Simulation summary

We ran r2SCAN meta-GGA on a Zn atom (bonded to 4 O; 3.24 Å from the defect) at interstitial H (charge +1; as a hydroxyl; nearest metals Zn at 2.3 Å, Zn at 2.4 Å, Zn at 2.5 Å, Zn at 2.7 Å and Zn at 3.0 Å) in a-GaZnO (Ga:Zn = 1:5) (remark: not checked against measurements; a learned potential made the glass; without the cell's charged background, about 0.2 eV higher per unit of positive charge; with the core hole its sign may differ) and found that its initial-state Zn 1s core-level binding energy shift relative to the Zn average in the defect-free film is 0.29 eV and its defect-induced initial-state shift in the Zn 1s binding energy of the same atom is 0.07 eV. When chlorine incorporated in place of oxygen in an amorphous oxide of In, Ga and Zn in the atomic ratio 4:1:1 (at an O site originally bonded to In at 2.11 Å, In at 2.11 Å, In at 2.11 Å) is calculated with HISS (remark: a learned potential made the glass; not checked against measurements; one site in one model; may include the glass's own relaxation), the (+1/−1) level's depth below the conduction band minimum is -0.37 eV. When MgZn2-type Re2Zr (r2SCAN structure) is calculated with HSE06 hybrid DFT, the Sharvin conductance per unit area through the (0001) plane is 0.651 ×10¹⁵ S/m², the Sharvin conductance per unit area through the (10-10) plane is 0.584 ×10¹⁵ S/m², the Sharvin conductance per unit area through the (11-20) plane is 0.594 ×10¹⁵ S/m² and the Sharvin conductance per unit area through the (10-11) plane is 0.618 ×10¹⁵ S/m². When the originally adsorbate-free (111) facet of bixbyite In2O3 after an uptake of 0.6 HCl per nm² (1.78 nm² cell) is calculated with r2SCAN+rVV10, the back bonds broken per computational cell is 0.0. When an O atom (bonded to 2 In and 1 Ga; 3.16 Å from the defect) at an O vacancy (charge +2; the missing O was bonded to 2 In, 1 Ga and 1 Zn; nearest metals In at 2.3 Å, In at 2.3 Å, Zn at 2.5 Å, Ga at 2.9 Å and Ga at 3.2 Å) in amorphous form of InGaZnO4 is calculated with r2SCAN meta-GGA (remark: not checked against measurements; a learned potential made the glass; without the cell's charged background, about 0.2 eV higher per unit of positive charge; with the core hole its sign may differ), the initial-state O 1s core-level binding energy shift relative to the O average in the defect-free film is 0.01 eV and the defect-induced initial-state shift in the O 1s binding energy of the same atom is 0.17 eV. When GaAs (F-43m) with O on 6.25% of the As sites (1.4×10²¹ cm⁻³) (periodic array of neutral dopants, at the undoped r2SCAN lattice, no spin-orbit coupling) is calculated with HSE06 on r2SCAN geometries (remark: not checked against measurements; its carriers are neither clearly free nor bound), the calculated VBM-referenced mean energy of the in-gap impurity band (IB) is 1.28 eV, the calculated offset from the valence band maximum to the bottom of the in-gap dopant band is 0.18 eV, the calculated maximum energy of the in-gap impurity band (IB), referenced to E_v is 1.45 eV, the filling fraction of the dopant-induced band in the gap is 50 %, the proportion of the impurity-induced gap states residing on oxygen is 8 % and the contribution of the atoms neighboring O to the in-gap impurity band is 38 %. We ran r2SCAN+rVV10 on the etch step (*N)SiF3 + H(g) → *N• + SiHF3(g) (H• breaking the last Si-N back bond, from the Si side; once the site has reacted with 2 HF) on amorphous Si3N4 with 4.3 F and 4.3 NH per nm² (at a site with one Si that starts bonded to F at 1.57, F at 1.58, F at 1.58 and N at 1.67 Å, whose 1.67 Å bond breaks, 1.16 nm² cell) (remark: not checked against measurements; its edge-sharing tetrahedra may be unusually reactive; one patch of a glass that a learned potential made; one site of one small amorphous model; the surface is metastable, as it has a lower form) and found that its reaction energy ΔE_r (free reactants → free products) is 1.09 eV, its reaction energy ΔE_r (free reactants to adsorbed products, desorption excluded) is 0.64 eV and its desorption energy of the gas-phase product is 0.45 eV. We ran RPBE on rescaled r2SCAN geometries on a free-standing (001) nanofilm (thickness 0.64 nm) of orthorhombic TiSi2 [Fddd] (with a the shortest axis and c the longest, 3 atomic layers, with 5.1 F atoms/nm² adsorbed in an ordered layer on the top face) (remark: functionals differ widely on its moments) and found that its DOS at E_F per conductor atom is 0.725 states/(eV atom). We ran transition-state theory on rev-vdW-DF2//r2SCAN+rVV10 (no better than guessing on published processes) on the initial uptake of MoO2Cl2 after the inhibitor aniline (100 Pa; a full layer wherever it stays) on bare Mo(110) versus 4H-SiC(0001), with one OH on each top Si atom (precursor at 10 Pa) (remark: this method missed its lab check on sticking probabilities; first steps on ideal surfaces, not a film's selectivity; the limits are for a further step that takes 1 s or no time; this approach missed its lab check on selectivity; uptake on Mo(110) may be too high; uptake on hydroxylated SiC is rough) and found that its lower-bound estimate of the decadic logarithm of the uptake-rate ratio of Mo(110) to hydroxylated SiC at 250 °C is -2.2, its lower-bound estimate of the decadic logarithm of the uptake-rate ratio of Mo(110) to hydroxylated SiC at 400 °C is -1.5, its lower-bound estimate of the decadic logarithm of the uptake-rate ratio of Mo(110) to hydroxylated SiC at 550 °C is -1.1, its upper bound on log10 of the Mo(110):hydroxylated SiC uptake-rate ratio at 250 °C is 7.8, its upper bound on log10 of the Mo(110):hydroxylated SiC uptake-rate ratio at 400 °C is 6.3 and its upper bound on log10 of the Mo(110):hydroxylated SiC uptake-rate ratio at 550 °C is 5.3. We ran B3LYP-D4/C-PCM on the aqueous cleavage of the Si-Ge bond of Si(OSiH3)2(GeH3)-GeH3 (a cluster model of SiGe under its native oxide) by OH⁻ (3 further explicit waters, etchant at 1 mol/L, associative path) (remark: this method missed its lab check; ωB97M-V's barriers for Ge and SiGe are far above those from measured etch rates) and found that its rise in G at 25 °C evaluated between the same two points as the ωB97M-V barrier is 47.5 kJ mol⁻¹. We ran r2SCAN meta-GGA on a Ga atom (bonded to 4 O; 3.64 Å from the defect) at interstitial H (charge -1; as a hydroxyl; nearest metals Ga at 2.3 Å, Zn at 2.3 Å, Zn at 2.4 Å, Zn at 2.6 Å and Zn at 2.7 Å) in a-GaZnO (Ga:Zn = 1:2) (remark: not checked against measurements; a learned potential made the glass; metals trap two of the electrons, and in HSE06 such forms are almost never as stable as charge +1; includes a lasting rearrangement of the glass; without the cell's charged background, about 0.2 eV higher per unit of positive charge; with the core hole its sign may differ) and found that its initial-state Ga 1s core-level binding energy shift relative to the Ga average in the defect-free film is 0.26 eV and its defect-induced initial-state shift in the Ga 1s binding energy of the same atom is -0.32 eV. We ran HSE06 ΔSCF on r2SCAN geometries on an O atom (of a hydroxyl; neighbours Ga at 1.92 Å (which has 4 O), Ga at 2.06 Å (5 O); H at 0.981 Å; 0.98 Å from the defect) at interstitial H (charge -1; as a hydroxyl; nearest metals Ga at 2.4 Å, Ga at 2.5 Å, Ga at 2.5 Å, Ga at 2.6 Å and Ga at 2.9 Å) in amorphous form of Ga2O3 (remark: a learned potential made the glass; metals trap two of the electrons, and in HSE06 such forms are almost never as stable as charge +1; without the cell's charged background, about 0.2 eV higher per unit of positive charge) and found that its O 1s core-level binding energy shift relative to the O average in the defect-free film is 1.25 eV.